amorphous InGaZnO4 of low density (5.24 g/cm³), O atom (neighbours Ga at 1.82 Å (which has 3 O), Zn at 1.89 Å (4 O), Zn at 1.94 Å (4 O); 2.87 Å from the defect) at interstitial H (charge -1; as H on metal; nearest metals Ga at 1.6 Å, Zn at 3.1 Å, Zn at 3.2 Å, Ga at 3.2 Å and Zn at 3.3 Å) / r²SCAN (remark: not checked against measurements; a learned potential made the glass; usually not the lowest form at this charge; without the cell's charged background, about 0.2 eV higher per unit of positive charge; with the core hole its sign may differ) / initial-state O 1s core-level binding energy shift relative to the O average in the defect-free film -0.83 eV / initial-state O 1s core-level binding energy shift relative to the same atom in the defect-free structure -0.47 eV